Calculated properties

compound & system & theory & remark & result \\
\hline
bare TiN (100) substrate & Al atom (bonded to 3 Cl, and to N of the surface) of intact adsorbed AlCl3, coverage = 0.86/nm2 & PBEsol ΔSCF on r2SCAN+rVV10 geometries & not checked against measurements & Al 2p3/2 CLS relative to Al coordinated to 3 Cl in an isolated AlCl3 molecule, with the pre-adsorption surface work function added -4.41 eV \\
H-saturated Ge(100)-2×1 (two H per dimer, one on each Ge) & band of the Ge-H stretch of GeH bonded to three Ge (2 modes per cell) at the reacting site after the step Ge-H* + MoO2Cl2 → Ge-MoO2Cl* + HCl, cell area 1.3 nm² & r2SCAN+rVV10 & the product may have lower forms & harmonic vibrational frequency of the band's lowest mode 2077 cm-1; harmonic wave number of the uppermost mode in the band 2093 cm-1 \\
reactant complex of the gas-phase ligand exchange Al(CH3CH(CH3)O)(CH3)2 + BH3 → AlH(CH3)2 + BH2OCH(CH3)2 & 2S+1 = 1 & ωB97X-D3(BJ) & - & r(B–O) for the bond made in the reaction 3.23 angstrom; Mayer bond order (MBO) of the B–O bond created during the reaction 0.00 \\
Si-substituted Pca2₁ HfO2, 6.25% of cation sites & ε = 0% (biaxial), (111) film, Hf30Si2O64 SQS supercell, uniform P reversal, oxygen moving across the cation planes via a Pbcm structure & r²SCAN & not checked against measurements & ferroelectric switching barrier 204.4 meV per formula unit; energy of the switched state relative to the initial state, with the dopant sites unchanged 0.1 meV per formula unit; Psp (half the switching charge along c) 83.2 μC cm⁻² \\
gaseous ClO & name: chlorine monoxide & ωB97M-V//ωB97X-D3(BJ) & - & positive-ion energy change on relaxing from the neutral's geometry -0.19 eV; energy of the relaxed anion relative to the anion at the neutral geometry -0.15 eV \\
bare Cu(111) & CF3COOH adsorbed, 0.88 nm² cell & rev-vdW-DF2//r2SCAN+rVV10 & this method missed its lab check on desorption & energy change on adsorption of the intact molecule (negative if bound) -0.40 eV \\
rock-salt AlN doped with 8.33 at.% Ga (cation basis) & fully relaxed, single Al44Ga4N48 SQS & PBEsol & - & a 4.062 angstrom \\
V_O in amorphous In-Ga-O (In:Ga = 2:1 at. ratio) & 180-atom model no. 6 & HISS + transition-state theory with r2SCAN prefactors & a learned potential made the glass; not checked against measurements; the highest saddle's energy is only estimated; corrected for the glass's own relaxation & activation energy Ea for diffusion of the defect with charge +2 between 100 and 400 °C 1.78 eV; log D0 (base 10, D0 in cm²/s) from the Arrhenius relation D = D0 exp(-Ea/kT), q = +2, 100 to 400 °C -0.7 \\